At the r2SCAN level, ordered Zr0.5Ti0.5O2 (C2/c) shows an average volume per atom of 11 A^3/atom.
At the r2SCAN level, Au6 Mg2 Pd17 Ti3 (P-1) shows a crystal density of 12.18 g cm⁻³, an energy relative to the most stable decomposition products of 26 meV/atom, a cohesive energy per atom of 4.31 eV/atom and a N(E_F) of 0.44 per eV per atom.
At the r2SCAN level, B24 Ga8 Hf24 In7 (P321) shows a crystal density of 10.66 g cm⁻³, an energy relative to the most stable decomposition products of 65 meV/atom, a cohesive energy per atom of 6.16 eV/atom and a N(E_F) of 0.24 per eV per atom.
According to r2SCAN, the (201) surface of FeSi-type RhSn has an E_surf of 1.2 J m⁻².
At the r2SCAN level, Bi1 O3 Sb1 (P21212) shows an average volume per atom of 18 A^3/atom.
According to r2SCAN, the (021) surface of Ba7Sr6Hg(O2)14 (P-1) (remark: may be polar) has an E_surf of 0.5 J m⁻².
According to HSE06, Lu2MgGeO6 (P21/c) has a formation energy per atom of -2.9 eV/atom.
According to r2SCAN, Mn1 O5 Ti2 (C2/c) has an incompressibility of 174 GPa.
According to r2SCAN, the (100) surface of Ag2ZrO3 (C2/m) has an E_surf of 0.6 J m⁻².
According to a learned potential, on a structure that the potential relaxed and DFT didn't, Al1 Sc1 Y1 (I4/mmm) has a V_MLIP (MLIP-relaxed geometry, not DFT-relaxed) of 25.00 A^3/atom, a formation energy from a machine-learning potential on its own relaxed structure without DFT relaxation of -0.330 eV/atom and an energy relative to competing phases from a machine-learning potential, on a geometry optimized with the potential but not with DFT of 29 meV/atom.
According to r2SCAN, Li2As7Te12 (Cm) has an average volume per atom of 28 A^3/atom.
At the r2SCAN level, interstitial H in Y7NiPd2 (Cmc21) shows an interstitial hydrogen binding energy of 1.01 eV, a volume occupied by a single inserted H atom of 1.7 Å^3 and a change in total magnetic moment of the cell on adding one H atom of -1.06 μB.
At the r2SCAN level, As1 Mn2 N1 Yb1 (Cmcm) shows a formation energy per atom of -0.9 eV/atom.
At the r2SCAN level, sodium tellurate (Pbcn) shows a calculated electronic band gap of 2.8 eV.
According to HSE06, Ge2 Ir1 O32 Sn12 Ta1 (Fmmm) has a crystal density of 7.32 g cm⁻³.
At the r2SCAN level, Mo1 O6 Zr2 (P-1) (spin-unpolarized) shows an average volume per atom of 12 A^3/atom.
According to HSE06, chalcopyrite silver gallium telluride has a calculated direct band gap of 1.25 eV. In the lab, it shows a band gap of 1.32 eV (chalcopyrite, direct).
At the r2SCAN level, PdSbO4 (P21212) shows a formation energy per atom of -1.0 eV/atom.
According to r2SCAN+D4, B24 Cu1 N24 (P-31m) has an average volume per atom of 9 A^3/atom.
At the G₀W₀@r2SCAN (with r2SCAN's spin-orbit coupling added) level, tin tetraborate (Pmn21) shows a calculated smallest direct gap from G0W0 with spin-orbit coupling of 6.58 eV and a calculated E_g,dir − E_g (G0W0+SOC) of 0.68 eV.
At the the study of a defect (r2SCAN, against HSE06's band edges, with one trapped carrier's self-interaction removed) level, Mg on Sc's site in ScIrO3 (R-3) shows a dopant formation energy ΔE_f at E_F = E_VBM + E_g/2 of -1.10 eV.
At the r2SCAN+rVV10 level, the (11-20) surface of Ba3TiSnS7 (P63) shows an ionization energy of 3.8 eV.
According to r2SCAN+U+rVV10, the (001) surface of Cu1 O4 Sr2 (P-1) has an E_surf of 0.5 J m⁻².
According to HSE06, bismuth ferrite (Pcca) has a calculated direct band gap of 3.41 eV, a crystal density of 7.20 g cm⁻³ and an energy relative to the most stable decomposition products of 4 meV/atom. In the lab, BiFeO3 (R3c) shows a density of 8.4 g/cm³.